Calculated properties

According to PBEsol, beta-Ga<sub>2</sub>O<sub>3</sub> (under biaxial strain of -1.2% in the (001) plane) has a longest distance from O to its first shell of neighbours of 2.059 Å and a strain normal to the (001) plane of 0.837 %.

At the PBEsol level, Sn<sub>3</sub>Si<sub>5</sub> (space group P-43m) shows a bulk modulus of 68 GPa.

At the rev-vdW-DF2 level, Sc<sub>10</sub>Ge<sub>3</sub>Si<sub>3</sub> (space group P-62m) shows a density of states within about 0.4 eV of the Fermi level of 0.687 states/eV per atom.

At the LDA level, Ga2Al2N3As (space group Cm) shows a density of states within about 0.2 eV of the Fermi level of 0.050 states/eV per atom.

At the PBE level, a 2D sheet of VFeSe<sub>2</sub>Te<sub>2</sub> (fixed FeVS<sub>2</sub>Te<sub>2</sub> cell) (remark: doubtful) shows a density of states within about 0.2 eV of the Fermi level of 0.376 states/eV per atom.

At the PBE level, CoRu<sub>5</sub> (space group P-6m2) (fixed Ru<sub>5</sub>Ir cell) shows a density of states within about 0.2 eV of the Fermi level of 0.944 states/eV per atom, a spin polarisation near the Fermi level of -5.09 % and a largest spin moment on one atom of 1.476 μB.

At the PBE+D3(BJ) level, AlBiO<sub>3</sub> (space group R3m) shows a hole mass (harmonic mean over directions) of 1.407 m_e.

According to PET-OMat-S (machine-learned potential), TaP (space group P-6m2) has an elastic constant C44 of 192.7 GPa, a Poisson's ratio (Hill average) of 0.236, a longitudinal speed of sound in a polycrystal of 5.760 km/s, a transverse speed of sound in a polycrystal of 3.387 km/s and an elastic Debye temperature of 444.1 K.

At the LDA level, Zn<sub>2</sub>CdTe<sub>3</sub> (space group P3m1) (-2% [1-100] uniaxial strain) shows an electron effective mass of 0.08 electron masses.

According to PW91, Sn<sub>2</sub>PbBaO<sub>6</sub> (space group P4/mmm) (remark: doubtful) has a hole mass (harmonic mean over directions) of 1.562 m_e.

When PbZr0.5Ti0.5O3 (alloy) is measured, the bulk modulus is 76 GPa (ceramic, sample possibly porous). At the PET-OMat-S (machine-learned potential) level, TiZrPb<sub>2</sub>O<sub>6</sub> (space group P4/mmm) shows a bulk modulus of 161 GPa.

At the PW91 level, RhFeSc (space group Imma) (under biaxial strain of +3% in the (001) plane) shows a magnetic moment of 0.81 μB per atom.

In the lab, Co (fcc, Fm-3m) shows a saturation moment per atom of 1.75 μB. At the PBEsol level, fcc Co (FM) shows a magnetic moment of 1.61 μB per atom.

According to r2SCAN, CdNiSi2O6 (space group C2/c) (remark: doubtful) has a hole mass (harmonic mean over directions) of 7.098 m_e.

At the LDA level, GaIn<sub>3</sub>SbAs<sub>3</sub> (space group R3m) (under biaxial strain of -1% in the (0001) plane) shows a calculated band gap of 0.00 eV.

According to MACE-MPA-0+D3(BJ) (machine-learned potential), WMoS<sub>2</sub>Te<sub>2</sub> (space group P-6m2) (under biaxial strain of -1.5% in the (0001) plane) (remark: without LO-TO splitting) has a highest zone-center phonon of 409 cm⁻¹.

According to MACE-MPA-0 (machine-learned potential), Li<sub>4</sub>Ag<sub>3</sub>NaS<sub>4</sub> (space group P-43m) has a bulk modulus of 44 GPa.

According to PBEsol, TiSi<sub>2</sub>O<sub>6</sub> (space group C2) (under biaxial strain of -0.8% in the (001) plane) has a volume of 14.4 Å³ per atom.

At the PBE level, Ge<sub>8</sub>Si<sub>7</sub>C (space group Cm) (-1.6% [001] uniaxial strain) shows a density of states within about 0.4 eV of the Fermi level of 0.076 states/eV per atom.

According to PBE+D3(BJ), TiHf<sub>2</sub>S<sub>3</sub>Se<sub>3</sub> (space group P3m1) (biaxially strained by +2.4% in the (0001) plane, cell otherwise fixed) has an energy relative to the unstrained cell of 11.45 meV/atom and a mean in-plane stress, positive in tension of 3.464 GPa.

At the WC level, LiRuIn2 (space group Fm-3m) (+1.5% biaxial strain in the (110) plane) shows a density of states within about 0.2 eV of the Fermi level of 0.502 states/eV per atom and a mean Fermi velocity of 6.351 10⁵ m/s.

According to rev-vdW-DF2, SnF<sub>4</sub> (space group I4/mmm) (under biaxial strain of -1.6% in the (001) plane) (remark: doubtful) has a hole mass (harmonic mean over directions) of 3.026 m_e.

According to LDA, 4H(b)-TaSe<sub>2</sub> has a density of states within about 0.4 eV of the Fermi level of 0.530 states/eV per atom.

According to SevenNet-l3i5+D3(BJ) (machine-learned potential), GaLiO<sub>2</sub> (space group P4/mmm) has a lowest optical phonon at the zone centre (negative if imaginary) of 102.5 cm⁻¹.

According to MACE-MPA-0 (machine-learned potential), Ni<sub>2</sub>LuB<sub>2</sub>C (space group I4/mmm) has a volume of 10.5 Å³ per atom.

According to HSE06, a 2D sheet of BiSb<sub>3</sub>Se<sub>2</sub>Te<sub>4</sub> has an electron affinity of 4.37 eV.

At the PBEsol level, Hf5Co4Ni (space group P4/mmm) (+1% biaxial strain in the (001) plane) shows a lattice constant a of 3.145 Å, a lattice constant c of 15.35 Å, a density of 12.98 g/cm³, a mean distance to the nearest neighbour of 2.695 Å, a shortest distance from Co to its first shell of neighbours of 2.681 Å and a longest distance from Co to its first shell of neighbours of 2.717 Å.

According to r2SCAN+rVV10, ZrHf<sub>5</sub>CN<sub>5</sub> (space group Cm) (-2.4% [001] uniaxial strain) has a density of states within about 0.4 eV of the Fermi level of 0.269 states/eV per atom.

According to r2SCAN+D3(BJ), a sheet of Ga4SeS5 (on the lattice of Sc4SeS5) (remark: doubtful) has an electron affinity of 3.79 eV.

At the PBE0@PBE level, Cd<sub>2</sub>HgS<sub>3</sub> (space group P6<sub>3</sub>mc) shows a calculated smallest direct gap of 1.935 eV.

At the MACE-MPA-0 (machine-learned potential) level, VTaN<sub>2</sub> (space group Imm2) shows a bulk modulus of 320 GPa.

At the PBEsol level, InSc<sub>2</sub>Y<sub>3</sub>N<sub>6</sub> (space group Cm) (under biaxial strain of +1% in the (001) plane) shows a volume of 13.2 Å³ per atom.